{"formula": "CdSnO3 (cadmium tin oxide)", "sg": "R32, #155", "case": "neutral vacancy on the tin sublattice (V_Sn), 30-atom host supercell", "xc": "PBEsol", "net spin moment of the cell [μB]": 4, "largest spin moment on one atom [μB]": 0.323}
{"formula": "FeBiLaScO6", "sg": "R3, #146", "case": "neutral vacancy on the oxygen sublattice (V_O) (4-fold site), 30-atom host supercell", "xc": "PBEsol", "remark": "not the ground state", "net spin moment of the cell [μB]": 13, "largest spin moment on one atom [μB]": 3.526}
{"formula": "ordered ZnGa0.5Al1.5O4", "sg": "R-3m, #166", "case": "neutral vacancy on the zinc sublattice (V_Zn), 28-atom host supercell", "xc": "PW91", "net spin moment of the cell [μB]": 2, "largest spin moment on one atom [μB]": 0.392}
{"formula": "ordered Hf0.5Ti0.5O2", "sg": "Pmc21, #26", "case": "substitutional indium on the titanium site (In_Ti), 1 of 4 replaced", "xc": "PBEsol", "net spin moment of the cell [μB]": 0.999, "largest spin moment on one atom [μB]": 0.276}
{"formula": "ordered Mg2Hf0.5Ti0.5O4", "sg": "C2/m, #12", "case": "neutral hydrogen at an interstitial site (H_i), 28-atom host supercell", "xc": "PBE", "remark": "doubtful", "net spin moment of the cell [μB]": 1.001, "largest spin moment on one atom [μB]": 0.445}
{"formula": "TiO2 (titanium oxide)", "sg": "C2221, #20", "case": "substitutional fluorine on the oxygen site (F_O) (site 3 of 3), 1 of 24 replaced", "xc": "WC", "remark": "doubtful", "net spin moment of the cell [μB]": 0.397, "largest spin moment on one atom [μB]": 0.086}
{"formula": "SnP2O6", "sg": "R3, #146", "case": "substitutional silicon on the phosphorus site (Si_P) (site 1 of 2), dopant: Si, 25%", "xc": "r²SCAN+D3(BJ)", "net spin moment of the cell [μB]": 1, "largest spin moment on one atom [μB]": 0.151}
{"formula": "ZrHf2S2Se4", "sg": "P3m1, #156", "case": "substitutional arsenic on the selenium site (As_Se) (site 3 of 4), 1 of 16 replaced", "xc": "LDA", "remark": "doubtful", "net spin moment of the cell [μB]": 0.000, "largest spin moment on one atom [μB]": 0.000}
{"formula": "Na2CrO4 (sodium chromium oxide)", "sg": "Cmcm, #63", "case": "substitutional nitrogen on the oxygen site (N_O) (3-fold site), dopant: N, 12.5%", "xc": "PBE", "net spin moment of the cell [μB]": 1, "largest spin moment on one atom [μB]": 0.446}
{"formula": "ordered MgGe0.5Si0.5N2", "sg": "Pc, #7", "case": "neutral vacancy on the nitrogen sublattice (V_N) (site 4 of 4), 32-atom host supercell", "xc": "PBEsol+D3(BJ)", "net spin moment of the cell [μB]": 0.999, "largest spin moment on one atom [μB]": 0.135}
{"formula": "CdMg7S6Te2", "sg": "P3m1", "case": "Au substituting for Mg (site 3 of 7), 14.3% Au", "xc": "WC", "remark": "doubtful", "net spin moment of the cell [μB]": 0.035, "largest spin moment on one atom [μB]": 0.010}
{"formula": "wurtzite ZnO", "case": "neutral vacancy on the zinc sublattice (V_Zn), 36-atom host supercell", "xc": "PBE", "remark": "doubtful: the moment doesn't fit the electron count, so bands are partly filled on this k-mesh", "net spin moment of the cell [μB]": 1.76, "largest spin moment on one atom [μB]": 0.204}